Calculated properties

- MgZnSn [#216]: r²SCAN density 5.340 g/cm³, mean distance to the nearest neighbour 2.761 Å, lattice constant a 6.376 Å, mean distance from the Zn site to its 8 nearest neighbours 2.761 Å
- CsRb2Au3 [P4/mmm]: PET-OMat-S (machine-learned potential) energy of formation -0.31 eV/atom
- Lu2OSeF2 [R-3m], +2% biaxial strain in the (11-20) plane: SevenNet-l3i5 (machine-learned potential) energy relative to the unstrained cell 5.423 meV/atom, mean in-plane stress, positive in tension 2.775 GPa
- ordered Ba0.5Sr0.5SeO4 [#164]: r2SCAN+D3(BJ)-ATM volume 18.4 Å³/atom
- ordered Sc0.5In0.5YN2 [#12]: HSE lowest optical phonon at the zone centre (negative if imaginary) 112.8 cm⁻¹
- ordered Zn2Ta0.5Nb0.5N3 [#8]: r²SCAN volume 12.6 Å³/atom
- ordered Sr0.5Ca0.5Mg [#12]: optB88-vdW density of states within about 0.4 eV of the Fermi level 0.855 states/eV per atom
- ordered Al3Mo0.5W0.5Co2 [#139]: GGA-PBEsol density of states within about 0.4 eV of the Fermi level 0.559 states/eV per atom, largest spin moment on one atom 0.000 μB, spin polarisation near the Fermi level 7.12 %
- KLaTe2 [#160]: r²SCAN lowest optical phonon at the zone centre (negative if imaginary) 76.96 cm⁻¹, mean lattice thermal conductivity at 300 K 2.186 W/(m K), lattice thermal conductivity across the c axis at 300 K 2.748 W/(m K), lattice thermal conductivity along the c axis at 300 K 1.063 W/(m K), mean lattice thermal conductivity at 300 K with a single isotope of each element 2.211 W/(m K)
- ZrIn2Si [I4/mmm]: PBEsol+SOC (remark: doubtful: it includes the strain energy of another functional's geometry) energy of formation -0.26 eV/atom
- ScInAlN3 [#156], under biaxial strain of +2% in the (0001) plane: r²SCAN energy relative to the unstrained cell 12.90 meV/atom, mean in-plane stress, positive in tension 9.558 GPa
- TaMo5 [#65], 10 GPa: r²SCAN (remark: without LO-TO splitting) top optical phonon 288 cm-1